Simulation summary

V₄GaGeN₂ (P6̄m2, No. 187); r2SCAN; Curie temperature: 165 K; Curie Weiss temperature: -672 K
YbRh₃C (Pm3̄m, No. 221); r2SCAN; states at the Fermi level per eV per atom of its element (Yb 5d): 0.054; states at the Fermi level per eV per atom of its element (Yb 4f): 4.29; states at the Fermi level per eV per atom of its element (Rh 4d): 0.91; states at the Fermi level per eV per atom of its element (C 2p): 0.028
LaY₂Mg₂ (Cmcm, No. 63); r2SCAN; energy above hull: 23 meV/atom; states at Fermi level: 0.98 per eV per atom; unenhanced Sommerfeld coefficient: 11.55 mJ/(mol K²)
Sc₆FeCo (I4/mmm, No. 139); r2SCAN with spin–orbit coupling; orbital moments (spins along c, Fe): 0.028 μB; orbital moments (spins along a, Fe): 0.029 μB